Relaxed structures from a DFT study of SiH4 adsorbed on Si-terminated tetragonal MoSi2(112) precovered with 2.4 (CH3)3CN per nm²

They can include metastable forms and reference structures, such as a clean host or a free molecule. Learned potentials proposed many of the starting structures, and made any amorphous part.

A slab (C16H40Mo32N4Si81), relaxed in rev-vdW-DF2 with the first 64 atoms held:
173
Lattice="12.8556 0 0 -0.0108 12.8556 0 0 0 27.5" pbc="T T F"
Si 0.033 0.033 6
Si 6.461 0.033 6
Si 3.244 3.247 6
Si 9.672 3.247 6
Si 0.028 6.461 6
Si 6.456 6.461 6
Si 3.239 9.675 6
Si 9.667 9.675 6
Si 4.03 0.817 6.673
Si 10.458 0.817 6.673
Si 0.814 4.031 6.673
Si 7.242 4.031 6.673
Si 4.025 7.245 6.673
Si 10.453 7.245 6.673
Si 0.808 10.459 6.673
Si 7.236 10.459 6.673
Mo 1.63 1.631 7.321
Mo 8.058 1.631 7.321
Mo 4.841 4.845 7.321
Mo 11.269 4.845 7.321
Mo 1.624 8.059 7.321
Mo 8.052 8.059 7.321
Mo 4.836 11.273 7.321
Mo 11.263 11.273 7.321
Si 5.657 2.445 7.968
Si 12.085 2.445 7.968
Si 2.44 5.659 7.968
Si 8.868 5.659 7.968
Si 5.652 8.873 7.968
Si 12.079 8.873 7.968
Si 2.435 12.087 7.968
Si 8.863 12.087 7.968
Si 0.015 0.015 8.641
Si 6.443 0.015 8.641
Si 3.226 3.229 8.641
Si 9.654 3.229 8.641
Si 0.01 6.443 8.641
Si 6.438 6.443 8.641
Si 3.221 9.657 8.641
Si 9.649 9.657 8.641
Mo 4.042 0.829 9.289
Mo 10.47 0.829 9.289
Mo 0.826 4.043 9.289
Mo 7.253 4.043 9.289
Mo 4.037 7.257 9.289
Mo 10.465 7.257 9.289
Mo 0.82 10.471 9.289
Mo 7.248 10.471 9.289
Si 1.642 1.643 9.937
Si 8.069 1.643 9.937
Si 4.853 4.857 9.937
Si 11.281 4.857 9.937
Si 1.636 8.071 9.937
Si 8.064 8.071 9.937
Si 4.847 11.285 9.937
Si 11.275 11.285 9.937
Si 5.639 2.427 10.609
Si 12.066 2.427 10.609
Si 2.422 5.641 10.609
Si 8.85 5.641 10.609
Si 5.633 8.855 10.609
Si 12.061 8.855 10.609
Si 2.417 12.069 10.609
Si 8.845 12.069 10.609
Mo 0.022 0.019 11.291
Mo 6.45 0.019 11.29
Mo 3.232 3.232 11.285
Mo 9.659 3.232 11.287
Mo 0.017 6.447 11.291
Mo 6.444 6.447 11.29
Mo 3.226 9.66 11.284
Mo 9.654 9.66 11.285
Si 4.026 0.803 11.862
Si 10.454 0.802 11.861
Si 0.811 4.042 11.88
Si 7.238 4.042 11.881
Si 4.021 7.23 11.862
Si 10.449 7.23 11.863
Si 0.805 10.469 11.879
Si 7.233 10.469 11.88
Si 1.63 1.592 12.636
Si 8.057 1.592 12.636
Si 1.624 8.019 12.635
Si 8.052 8.02 12.636
Si 4.801 4.842 12.699
Si 11.229 4.842 12.7
Si 4.797 11.27 12.699
Si 11.225 11.27 12.7
Mo 5.638 2.425 13.161
Mo 12.066 2.425 13.161
Mo 2.409 5.623 13.192
Mo 8.836 5.623 13.192
Mo 5.632 8.853 13.16
Mo 12.06 8.853 13.161
Mo 2.404 12.05 13.191
Mo 8.831 12.05 13.192
Si 6.261 0.074 13.858
Si 12.691 0.075 13.861
Si 3.256 3.221 13.889
Si 9.686 3.224 13.893
Si 6.254 6.503 13.857
Si 12.682 6.502 13.86
Si 3.252 9.65 13.888
Si 9.68 9.651 13.889
Si 3.954 0.837 14.38
Si 10.379 0.838 14.373
Si 0.924 3.783 14.372
Si 7.353 3.784 14.372
Si 3.947 7.267 14.38
Si 10.374 7.267 14.381
Si 0.921 10.208 14.368
Si 7.348 10.21 14.37
N 0.887 5.528 14.943
N 7.311 5.528 14.941
N 0.884 11.95 14.941
N 7.307 11.954 14.942
H 8.49 1.238 16.228
H 8.492 7.666 16.231
H 2.117 1.205 16.251
H 0.349 1.432 16.346
H 2.101 7.644 16.253
H 6.72 1.427 16.366
C 0.98 5.784 16.439
C 7.402 5.789 16.437
H 0.331 7.867 16.356
H 6.721 7.863 16.362
C 0.983 12.203 16.437
C 7.4 12.212 16.438
H 3.088 5.242 16.526
H 9.52 5.281 16.523
H 3.093 11.669 16.518
H 9.52 11.716 16.525
C 1.193 0.835 16.724
C 7.585 0.848 16.721
H 5.236 5.869 16.672
H 11.671 5.907 16.683
C 1.179 7.271 16.727
C 7.582 7.28 16.72
H 5.234 12.286 16.672
H 11.672 12.304 16.668
H 12.325 4.254 16.84
H 1.983 3.896 16.91
H 8.433 3.918 16.904
H 5.923 4.233 16.87
H 1.994 10.318 16.905
H 8.443 10.344 16.899
H 5.924 10.653 16.873
H 12.341 10.662 16.863
C 2.144 4.982 17.024
C 8.578 5.006 17.02
C 2.151 11.405 17.018
C 8.58 11.432 17.02
C 6.092 5.303 17.074
C 12.516 5.315 17.07
C 6.09 11.723 17.075
C 12.521 11.73 17.071
H 10.787 2.173 17.268
H 1.274 0.995 17.81
H 7.684 1.007 17.807
H 1.262 7.427 17.815
H 7.681 7.439 17.806
H 2.238 5.198 18.099
H 8.668 5.22 18.096
H 2.247 11.622 18.093
H 8.669 11.645 18.097
H 12.553 5.438 18.164
H 6.123 5.452 18.164
H 6.121 11.873 18.166
H 12.551 11.873 18.163
Si 10.809 2.083 18.757
H 10.423 0.706 19.178
H 12.18 2.384 19.262
H 9.846 3.06 19.34

A slab (C16H40Mo32N4Si81), relaxed in rev-vdW-DF2 with the first 64 atoms held:
173
Lattice="12.8556 0 0 -0.0108 12.8556 0 0 0 27.5" pbc="T T F"
Si 0.033 0.033 6
Si 6.461 0.033 6
Si 3.244 3.247 6
Si 9.672 3.247 6
Si 0.028 6.461 6
Si 6.456 6.461 6
Si 3.239 9.675 6
Si 9.667 9.675 6
Si 4.03 0.817 6.673
Si 10.458 0.817 6.673
Si 0.814 4.031 6.673
Si 7.242 4.031 6.673
Si 4.025 7.245 6.673
Si 10.453 7.245 6.673
Si 0.808 10.459 6.673
Si 7.236 10.459 6.673
Mo 1.63 1.631 7.321
Mo 8.058 1.631 7.321
Mo 4.841 4.845 7.321
Mo 11.269 4.845 7.321
Mo 1.624 8.059 7.321
Mo 8.052 8.059 7.321
Mo 4.836 11.273 7.321
Mo 11.263 11.273 7.321
Si 5.657 2.445 7.968
Si 12.085 2.445 7.968
Si 2.44 5.659 7.968
Si 8.868 5.659 7.968
Si 5.652 8.873 7.968
Si 12.079 8.873 7.968
Si 2.435 12.087 7.968
Si 8.863 12.087 7.968
Si 0.015 0.015 8.641
Si 6.443 0.015 8.641
Si 3.226 3.229 8.641
Si 9.654 3.229 8.641
Si 0.01 6.443 8.641
Si 6.438 6.443 8.641
Si 3.221 9.657 8.641
Si 9.649 9.657 8.641
Mo 4.042 0.829 9.289
Mo 10.47 0.829 9.289
Mo 0.826 4.043 9.289
Mo 7.253 4.043 9.289
Mo 4.037 7.257 9.289
Mo 10.465 7.257 9.289
Mo 0.82 10.471 9.289
Mo 7.248 10.471 9.289
Si 1.642 1.643 9.937
Si 8.069 1.643 9.937
Si 4.853 4.857 9.937
Si 11.281 4.857 9.937
Si 1.636 8.071 9.937
Si 8.064 8.071 9.937
Si 4.847 11.285 9.937
Si 11.275 11.285 9.937
Si 5.639 2.427 10.609
Si 12.066 2.427 10.609
Si 2.422 5.641 10.609
Si 8.85 5.641 10.609
Si 5.633 8.855 10.609
Si 12.061 8.855 10.609
Si 2.417 12.069 10.609
Si 8.845 12.069 10.609
Mo 0.022 0.019 11.291
Mo 6.45 0.019 11.29
Mo 3.232 3.232 11.285
Mo 9.659 3.232 11.287
Mo 0.017 6.447 11.291
Mo 6.444 6.447 11.29
Mo 3.226 9.66 11.284
Mo 9.654 9.66 11.285
Si 4.026 0.803 11.862
Si 10.454 0.802 11.861
Si 0.811 4.041 11.88
Si 7.238 4.042 11.881
Si 4.021 7.23 11.862
Si 10.449 7.23 11.862
Si 0.805 10.47 11.879
Si 7.233 10.469 11.88
Si 1.63 1.592 12.636
Si 8.057 1.592 12.636
Si 1.625 8.019 12.635
Si 8.052 8.02 12.635
Si 4.801 4.842 12.7
Si 11.229 4.842 12.7
Si 4.797 11.27 12.699
Si 11.225 11.27 12.7
Mo 5.638 2.425 13.161
Mo 12.066 2.425 13.161
Mo 2.409 5.623 13.193
Mo 8.836 5.623 13.193
Mo 5.632 8.853 13.16
Mo 12.06 8.853 13.161
Mo 2.405 12.05 13.191
Mo 8.83 12.05 13.191
Si 6.261 0.074 13.858
Si 12.691 0.075 13.862
Si 3.256 3.221 13.889
Si 9.686 3.223 13.893
Si 6.253 6.502 13.857
Si 12.682 6.502 13.858
Si 3.253 9.65 13.888
Si 9.68 9.651 13.889
Si 3.954 0.837 14.38
Si 10.38 0.836 14.374
Si 0.924 3.782 14.372
Si 7.353 3.783 14.372
Si 3.946 7.267 14.381
Si 10.372 7.268 14.38
Si 0.921 10.208 14.368
Si 7.348 10.21 14.37
N 0.885 5.527 14.942
N 7.311 5.528 14.941
N 0.885 11.951 14.941
N 7.308 11.953 14.942
H 2.117 1.207 16.247
H 8.485 1.241 16.225
H 8.498 7.662 16.234
H 0.349 1.431 16.348
H 2.093 7.646 16.252
H 6.714 1.423 16.369
C 0.975 5.784 16.439
C 7.402 5.79 16.436
H 0.323 7.866 16.357
H 6.728 7.866 16.359
C 0.986 12.203 16.437
C 7.402 12.21 16.438
H 3.085 5.246 16.53
H 9.517 5.274 16.525
H 3.097 11.672 16.515
H 9.524 11.723 16.521
C 1.195 0.835 16.723
C 7.583 0.847 16.722
H 5.235 5.878 16.669
H 11.666 5.902 16.677
C 1.172 7.271 16.727
C 7.586 7.28 16.72
H 5.236 12.277 16.675
H 11.675 12.302 16.672
H 12.323 4.252 16.84
H 1.981 3.897 16.911
H 8.425 3.916 16.907
H 5.916 4.239 16.867
H 2.001 10.32 16.904
H 8.453 10.346 16.895
H 5.933 10.646 16.876
H 12.347 10.662 16.867
C 2.139 4.983 17.026
C 8.574 5.003 17.022
C 2.156 11.407 17.017
C 8.586 11.434 17.018
C 6.088 5.309 17.072
C 12.51 5.313 17.068
C 6.095 11.717 17.077
C 12.526 11.729 17.074
H 10.777 2.159 17.268
H 1.279 0.996 17.809
H 7.683 1.006 17.808
H 1.256 7.427 17.815
H 7.681 7.439 17.806
H 2.23 5.199 18.101
H 8.664 5.218 18.098
H 2.253 11.624 18.091
H 8.675 11.646 18.094
H 12.544 5.439 18.161
H 6.118 5.457 18.162
H 6.126 11.869 18.167
H 12.558 11.874 18.165
Si 10.81 2.08 18.758
H 10.411 0.711 19.194
H 12.187 2.37 19.25
H 9.861 3.073 19.339

A slab (C16H40Mo32N4Si81), relaxed in rev-vdW-DF2 with the first 64 atoms held:
173
Lattice="12.8556 0 0 -0.0108 12.8556 0 0 0 27.5" pbc="T T F"
Si 0.033 0.033 6
Si 6.461 0.033 6
Si 3.244 3.247 6
Si 9.672 3.247 6
Si 0.028 6.461 6
Si 6.456 6.461 6
Si 3.239 9.675 6
Si 9.667 9.675 6
Si 4.03 0.817 6.673
Si 10.458 0.817 6.673
Si 0.814 4.031 6.673
Si 7.242 4.031 6.673
Si 4.025 7.245 6.673
Si 10.453 7.245 6.673
Si 0.808 10.459 6.673
Si 7.236 10.459 6.673
Mo 1.63 1.631 7.321
Mo 8.058 1.631 7.321
Mo 4.841 4.845 7.321
Mo 11.269 4.845 7.321
Mo 1.624 8.059 7.321
Mo 8.052 8.059 7.321
Mo 4.836 11.273 7.321
Mo 11.263 11.273 7.321
Si 5.657 2.445 7.968
Si 12.085 2.445 7.968
Si 2.44 5.659 7.968
Si 8.868 5.659 7.968
Si 5.652 8.873 7.968
Si 12.079 8.873 7.968
Si 2.435 12.087 7.968
Si 8.863 12.087 7.968
Si 0.015 0.015 8.641
Si 6.443 0.015 8.641
Si 3.226 3.229 8.641
Si 9.654 3.229 8.641
Si 0.01 6.443 8.641
Si 6.438 6.443 8.641
Si 3.221 9.657 8.641
Si 9.649 9.657 8.641
Mo 4.042 0.829 9.289
Mo 10.47 0.829 9.289
Mo 0.826 4.043 9.289
Mo 7.253 4.043 9.289
Mo 4.037 7.257 9.289
Mo 10.465 7.257 9.289
Mo 0.82 10.471 9.289
Mo 7.248 10.471 9.289
Si 1.642 1.643 9.937
Si 8.069 1.643 9.937
Si 4.853 4.857 9.937
Si 11.281 4.857 9.937
Si 1.636 8.071 9.937
Si 8.064 8.071 9.937
Si 4.847 11.285 9.937
Si 11.275 11.285 9.937
Si 5.639 2.427 10.609
Si 12.066 2.427 10.609
Si 2.422 5.641 10.609
Si 8.85 5.641 10.609
Si 5.633 8.855 10.609
Si 12.061 8.855 10.609
Si 2.417 12.069 10.609
Si 8.845 12.069 10.609
Mo 0.022 0.019 11.291
Mo 6.45 0.019 11.29
Mo 3.232 3.232 11.285
Mo 9.659 3.232 11.285
Mo 0.017 6.447 11.291
Mo 6.445 6.447 11.29
Mo 3.226 9.66 11.285
Mo 9.654 9.66 11.287
Si 4.027 0.802 11.863
Si 10.454 0.802 11.862
Si 0.81 4.042 11.879
Si 7.238 4.041 11.88
Si 4.021 7.23 11.862
Si 10.449 7.23 11.862
Si 0.805 10.469 11.88
Si 7.233 10.469 11.88
Si 1.63 1.592 12.635
Si 8.058 1.592 12.635
Si 1.625 8.02 12.636
Si 8.052 8.02 12.636
Si 4.802 4.842 12.699
Si 11.231 4.843 12.701
Si 4.796 11.27 12.7
Si 11.225 11.269 12.7
Mo 5.638 2.425 13.161
Mo 12.065 2.425 13.161
Mo 2.41 5.622 13.191
Mo 8.836 5.622 13.191
Mo 5.632 8.853 13.161
Mo 12.061 8.853 13.161
Mo 2.403 12.051 13.193
Mo 8.832 12.051 13.193
Si 6.26 0.074 13.857
Si 12.688 0.075 13.859
Si 3.258 3.221 13.888
Si 9.685 3.224 13.889
Si 6.257 6.502 13.859
Si 12.686 6.502 13.863
Si 3.25 9.649 13.889
Si 9.681 9.65 13.892
Si 3.953 0.838 14.381
Si 10.377 0.841 14.379
Si 0.928 3.78 14.368
Si 7.353 3.781 14.37
Si 3.949 7.265 14.378
Si 10.375 7.263 14.375
Si 0.918 10.21 14.372
Si 7.348 10.21 14.371
N 0.892 5.522 14.941
N 7.314 5.525 14.943
N 0.88 11.955 14.943
N 7.307 11.954 14.941
H 8.502 1.233 16.236
H 2.111 7.636 16.249
H 8.479 7.668 16.226
H 2.101 1.216 16.254
H 0.342 7.858 16.35
H 0.331 1.437 16.359
H 6.731 1.433 16.363
C 0.993 5.775 16.437
C 7.409 5.782 16.438
H 6.708 7.849 16.372
C 0.971 12.21 16.439
C 7.398 12.214 16.437
H 3.105 5.247 16.515
H 9.531 5.296 16.521
H 3.081 11.672 16.528
H 9.514 11.701 16.523
C 1.18 0.842 16.729
C 7.591 0.848 16.722
H 5.243 5.845 16.676
H 11.683 5.87 16.672
C 1.189 7.263 16.724
C 7.578 7.274 16.723
H 5.231 12.296 16.671
H 11.662 12.329 16.679
H 12.319 10.678 16.84
H 2.011 3.893 16.903
H 8.462 3.918 16.895
H 5.942 4.215 16.877
H 12.357 4.231 16.869
H 1.977 10.323 16.91
H 8.425 10.341 16.903
H 5.916 10.659 16.867
C 2.164 4.98 17.016
C 8.594 5.006 17.018
C 2.136 11.409 17.025
C 8.572 11.428 17.02
C 6.103 5.287 17.078
C 12.534 5.299 17.075
C 6.086 11.729 17.073
C 12.507 11.739 17.069
H 10.773 8.578 17.264
H 1.264 0.997 17.816
H 7.687 1.006 17.808
H 1.272 7.422 17.811
H 7.68 7.432 17.809
H 2.261 5.197 18.091
H 8.683 5.218 18.094
H 2.229 11.625 18.1
H 8.662 11.641 18.096
H 6.134 5.438 18.168
H 12.566 5.443 18.166
H 6.116 11.877 18.163
H 12.542 11.864 18.163
Si 10.801 8.503 18.754
H 10.432 7.125 19.191
H 12.169 8.826 19.252
H 9.826 9.473 19.33

A slab (C16H40Mo32N4Si81), relaxed in rev-vdW-DF2 with the first 64 atoms held:
173
Lattice="12.8556 0 0 -0.0108 12.8556 0 0 0 27.5" pbc="T T F"
Si 0.033 0.033 6
Si 6.461 0.033 6
Si 3.244 3.247 6
Si 9.672 3.247 6
Si 0.028 6.461 6
Si 6.456 6.461 6
Si 3.239 9.675 6
Si 9.667 9.675 6
Si 4.03 0.817 6.673
Si 10.458 0.817 6.673
Si 0.814 4.031 6.673
Si 7.242 4.031 6.673
Si 4.025 7.245 6.673
Si 10.453 7.245 6.673
Si 0.808 10.459 6.673
Si 7.236 10.459 6.673
Mo 1.63 1.631 7.321
Mo 8.058 1.631 7.321
Mo 4.841 4.845 7.321
Mo 11.269 4.845 7.321
Mo 1.624 8.059 7.321
Mo 8.052 8.059 7.321
Mo 4.836 11.273 7.321
Mo 11.263 11.273 7.321
Si 5.657 2.445 7.968
Si 12.085 2.445 7.968
Si 2.44 5.659 7.968
Si 8.868 5.659 7.968
Si 5.652 8.873 7.968
Si 12.079 8.873 7.968
Si 2.435 12.087 7.968
Si 8.863 12.087 7.968
Si 0.015 0.015 8.641
Si 6.443 0.015 8.641
Si 3.226 3.229 8.641
Si 9.654 3.229 8.641
Si 0.01 6.443 8.641
Si 6.438 6.443 8.641
Si 3.221 9.657 8.641
Si 9.649 9.657 8.641
Mo 4.042 0.829 9.289
Mo 10.47 0.829 9.289
Mo 0.826 4.043 9.289
Mo 7.253 4.043 9.289
Mo 4.037 7.257 9.289
Mo 10.465 7.257 9.289
Mo 0.82 10.471 9.289
Mo 7.248 10.471 9.289
Si 1.642 1.643 9.937
Si 8.069 1.643 9.937
Si 4.853 4.857 9.937
Si 11.281 4.857 9.937
Si 1.636 8.071 9.937
Si 8.064 8.071 9.937
Si 4.847 11.285 9.937
Si 11.275 11.285 9.937
Si 5.639 2.427 10.609
Si 12.066 2.427 10.609
Si 2.422 5.641 10.609
Si 8.85 5.641 10.609
Si 5.633 8.855 10.609
Si 12.061 8.855 10.609
Si 2.417 12.069 10.609
Si 8.845 12.069 10.609
Mo 0.022 0.019 11.291
Mo 6.45 0.019 11.29
Mo 3.231 3.232 11.284
Mo 9.659 3.232 11.285
Mo 0.017 6.447 11.291
Mo 6.445 6.447 11.29
Mo 3.226 9.66 11.285
Mo 9.654 9.66 11.287
Si 4.026 0.802 11.862
Si 10.454 0.802 11.862
Si 0.81 4.042 11.879
Si 7.238 4.042 11.88
Si 4.021 7.23 11.862
Si 10.449 7.23 11.862
Si 0.805 10.469 11.88
Si 7.233 10.47 11.881
Si 1.63 1.592 12.635
Si 8.057 1.592 12.635
Si 1.625 8.02 12.636
Si 8.052 8.02 12.636
Si 4.802 4.842 12.699
Si 11.23 4.843 12.701
Si 4.795 11.27 12.7
Si 11.224 11.27 12.7
Mo 5.637 2.425 13.16
Mo 12.065 2.425 13.161
Mo 2.41 5.622 13.191
Mo 8.836 5.622 13.192
Mo 5.632 8.853 13.161
Mo 12.061 8.853 13.161
Mo 2.403 12.051 13.193
Mo 8.831 12.051 13.193
Si 6.259 0.074 13.856
Si 12.687 0.075 13.859
Si 3.258 3.222 13.888
Si 9.685 3.224 13.889
Si 6.256 6.502 13.859
Si 12.686 6.503 13.862
Si 3.25 9.649 13.889
Si 9.681 9.651 13.893
Si 3.952 0.838 14.38
Si 10.377 0.841 14.38
Si 0.927 3.78 14.368
Si 7.353 3.782 14.37
Si 3.949 7.265 14.379
Si 10.375 7.264 14.375
Si 0.918 10.211 14.372
Si 7.347 10.211 14.372
N 0.891 5.523 14.941
N 7.313 5.525 14.942
N 0.88 11.955 14.943
N 7.306 11.955 14.941
H 8.497 1.236 16.235
H 2.115 7.632 16.25
H 8.482 7.668 16.226
H 2.115 1.208 16.261
H 0.347 7.861 16.348
H 0.346 1.443 16.352
H 6.726 1.435 16.36
C 0.991 5.776 16.437
C 7.408 5.783 16.438
H 6.711 7.852 16.369
C 0.97 12.211 16.439
C 7.394 12.216 16.437
H 3.101 5.241 16.516
H 9.53 5.294 16.52
H 3.075 11.657 16.531
H 9.511 11.706 16.528
C 1.187 0.842 16.729
C 7.586 0.851 16.721
H 5.243 5.85 16.676
H 11.681 5.879 16.672
C 1.192 7.263 16.724
C 7.579 7.275 16.722
H 5.227 12.297 16.666
H 11.661 12.348 16.679
H 12.304 10.691 16.833
H 2.002 3.89 16.904
H 8.459 3.918 16.897
H 5.939 4.219 16.877
H 12.349 4.237 16.866
H 1.961 10.318 16.914
H 8.423 10.344 16.905
H 5.913 10.661 16.867
C 2.159 4.977 17.017
C 8.592 5.007 17.018
C 2.128 11.403 17.027
C 8.568 11.431 17.023
C 6.102 5.29 17.078
C 12.53 5.304 17.073
C 6.081 11.732 17.071
C 12.501 11.749 17.066
H 10.787 8.595 17.293
H 1.264 0.997 17.817
H 7.682 1.009 17.807
H 1.274 7.422 17.81
H 7.68 7.434 17.808
H 2.256 5.194 18.092
H 8.683 5.22 18.094
H 2.221 11.619 18.103
H 8.655 11.645 18.099
H 6.133 5.442 18.168
H 12.562 5.447 18.165
H 6.109 11.881 18.161
H 12.536 11.87 18.16
Si 10.808 8.516 18.782
H 10.407 7.146 19.214
H 12.181 8.806 19.285
H 9.855 9.508 19.357
